Calculated properties

crystal	symmetry	case	functional	remark	result
the reaction SiH3OCH(CH3)2* → SiH2OCH(CH3)2* + H* on Si/Ti-terminated Ti5Si3(0001)	-	-	optB88-vdW//rev-vdW-DF2	the same calculation in rev-vdW-DF2 missed its lab check; the program warned about an electronic state; the saddle has no imaginary mode on a rigid slab; the barrier may be too low, as DFT didn't follow the whole path; it probably has a faster way to split; the saddle is mainly another motion than the bond's breaking	forward barrier Ea,fwd, referenced to the adsorbed reactant 0.37 eV
InGaZnO4 (R3m) with Ta on 11.1% of the Zn sites (1.4×10²¹ cm⁻³)	-	crystal with Ga and Zn in separate layers, periodic array of neutral dopants, at the undoped r2SCAN lattice, site symmetry m, no spin-orbit coupling	r2SCAN	not checked against measurements; another form is close in energy, and other methods may prefer it	Ta-projected weight of the conduction-band edge 0.9 %; minority-minus-majority spin splitting of the conduction band minimum (CBM) 0.027 eV
amorphous Ga-Zn oxide (Ga:Zn = 5:1)	-	O atom (bonded to 3 Ga; to 4 Ga without the defect; 2.30 Å from the defect) at an O vacancy holding one H (charge -1; as H on metal; the missing O was bonded to 2 Ga and 2 Zn; nearest metals Zn at 1.6 Å, Ga at 1.8 Å, Ga at 2.1 Å, Zn at 2.2 Å and Ga at 3.2 Å)	r2SCAN	not checked against measurements; a learned potential made the glass; metals trap two of the electrons; without the cell's charged background, about 0.2 eV higher per unit of positive charge; with the core hole its sign may differ	O 1s binding energy shift without final-state effects, relative to the O average in the defect-free film -0.57 eV; initial-state O 1s core-level shift (CLS) from the same atom's binding energy in the pristine structure -0.39 eV
BeSe	#216	brittle cleavage parallel to the (110) crystallographic plane, interlayer spacing 1.83 Å at the cut, mixed Be/Se termination on both faces	r2SCAN	on a k-mesh that may miss the band edges	theoretical bandgap at a rigid opening displacement of 0.15 Å 3.11 eV; theoretical bandgap at a rigid opening displacement of 0.3 Å 3.09 eV; theoretical bandgap at a rigid opening displacement of 0.45 Å 3.07 eV; theoretical bandgap at a rigid opening displacement of 0.54 Å 3.05 eV; theoretical bandgap at a rigid opening displacement of 0.6 Å 3.04 eV; theoretical bandgap at a rigid opening displacement of 0.8 Å 3.01 eV